Al (space group Fm-3m), Fe_Al at the (111) CTB
functional: r2SCAN meta-GGA
distance from Fe to its nearest atom (on the site nearest the fault plane): 2.752 Å
distance from Fe to its nearest atom (far from the fault): 2.747 Å
relaxation volume (far from the fault): -7.3 Å³

Si (space group Fd-3m), substitutional Fe on the Si site at a perfect screw dislocation, Burgers vector 1/2⟨110⟩, line along ⟨110⟩, core structure: glide set, reconstructed with a double period, one defect per 15.4 Å of line
functional: r2SCAN meta-GGA
distance from Fe to its nearest atom (in the bulk, charge -1): 2.37 Å
Löwdin charge of Fe (in the bulk, charge -1): 0.96 e
Hirshfeld moment of Fe (in the bulk, charge -1): 3.45 μB

RuAl (space group Pm-3m), Fe_Ru at the (110) APB, fault vector 1/2[1-11], slid laterally off the ideal configuration
functional: r2SCAN meta-GGA
distance from Fe to its nearest atom (on the site nearest the fault plane): 2.555 Å
distance from Fe to its nearest atom (far from the fault): 2.671 Å
relaxation volume (far from the fault): 0.4 Å³

Ir (space group Fm-3m), substitutional Fe (Ir site) at the 1/2⟨110⟩ dislocation of 60° character, 1/2⟨110⟩(111) slip system, dislocation line along ⟨110⟩, one defect every 8.1 Å along the dislocation
functional: DFT (PBEsol)
distance from Fe to its nearest atom (at the core): 2.53 Å
Löwdin charge of Fe (at the core): 0.44 e
Hirshfeld moment of Fe (at the core): 2.25 μB
distance of its best site from the core's centre: 6.2 Å
excess Voronoi volume of its best site in the clean core: -1.8 %

W (space group Im-3m), substitutional Fe (W site) at the 1/2⟨111⟩ dislocation of screw character, slip vector 1/2⟨111⟩, line sense along ⟨111⟩, one defect per 8.2 Å of dislocation length
functional: DFT (PBEsol)
distance from Fe to its nearest atom (at the core): 2.61 Å
Löwdin charge of Fe (at the core): 0.46 e
Hirshfeld moment of Fe (at the core): 1.92 μB
distance of its best site from the core's centre: 1.5 Å
excess Voronoi volume of its best site in the clean core: 3.4 %

Al3Sc (space group Pm-3m), substitutional Fe on the Al site at a superlattice intrinsic stacking fault on the (111) plane, 1/3[-1-12] translation across the fault plane
functional: r2SCAN meta-GGA
distance from Fe to its nearest atom (on the site nearest the fault plane): 2.724 Å
Bader charge of Fe (far from the fault): -0.71 e
distance from Fe to its nearest atom (far from the fault): 2.798 Å
relaxation volume (far from the fault): -3.0 Å³